| Crystal | Space group | Method | Absorption of a small sphere in water (400 to 700 nm) [μm²/μm³] | Absorption of a small sphere in water (700 to 1350 nm) [μm²/μm³] |
|---|---|---|---|---|
| Ba2In | I4/mmm | r²SCAN | 36 | 9.4 |
| tetragonal nickel copper antimonide Ni5Cu2Sb | I4/mmm, No. 139 | r²SCAN | 20 | 4.0 |
| Sr2MgAg6 | P-3m1 | r²SCAN | 32 | 3.3 |
| orthorhombic CuS | - | r²SCAN | 11 | 23 |
| tetragonal intermetallic Mg9ZnGa2 | P4/mmm, No. 123 | r²SCAN | 7.6 | 1.7 |
| HfCo2Ga5 | I4/mmm | r²SCAN | 12 | 4.9 |
| tetragonal intermetallic Zr4RhCu | I422, No. 97 | r²SCAN | 15 | 4.0 |
| ScFeC2 | P4/nmm | r²SCAN | 16 | 5.5 |
| L10 MnIr | - | r²SCAN | 5.9 | 3.1 |
| Cu3ZnCo4O12 | Im-3 | r²SCAN+U | 8.6 | 2.2 |
| monoclinic intermetallic Hf2NbZn2 | C2/m, No. 12 | r²SCAN | 14 | 5.0 |
| tetragonal intermetallic Hf2Ta2Ir | I4/mmm, No. 139 | r²SCAN | 14 | 4.9 |
| rhombohedral intermetallic CuAu6Zn8 | R-3, No. 148 | r²SCAN | 21 | 3.0 |
| Ti2NiIr | Fmmm | r²SCAN | 9.5 | 5.3 |
| AuAlBr5 | C2/c | r²SCAN+rVV10 | 4.7 | 14 |
| Y2PdAl | P4/mmm | r²SCAN | 19 | 6.0 |
| orthorhombic calcium nickel silicide Ca3Ni4Si4 | Immm, No. 71 | r²SCAN | 27 | 7.0 |
| orthorhombic calcium bismuth fluoride CaBi2F11 | Ibam, No. 72 | r²SCAN | 3.1 | 11 |
| orthorhombic strontium nickel phosphide Sr2Ni3P3 | Immm, No. 71 | r²SCAN | 23 | 7.9 |
| LaCu2As2 | P4/nmm | r²SCAN | 13 | 6.3 |
| tetragonal intermetallic NiPd2Ag | P4/mmm, No. 123 | r²SCAN | 19 | 4.0 |
| tetragonal intermetallic LaMgIn5 | P4/mmm, No. 123 | r²SCAN | 17 | 2.8 |
| rhombohedral barium platinum sulfide Ba6Pt2S | R-3, No. 148 | r²SCAN | 26 | 15 |
| ErV6Sn6 | P6/mmm | r²SCAN | 14 | 5.6 |